Simulation summary

Ba2Pb3SnS6 [C2] / DFT (r2SCAN) (remark: doubtful: the cell and its end members may not have kept one structure) / enthalpy of mixing ΔH_mix from the C2/m end members Ba5SnS6 and Pb5SnS6: -3.074 meV atom⁻¹
SnPb4BaS6 [C2/m] / SCAN (remark: doubtful: it includes the strain energy of another functional's geometry) / enthalpy of mixing ΔH_mix from the C2/m end members Ba5SnS6 and Pb5SnS6: 4.930 meV atom⁻¹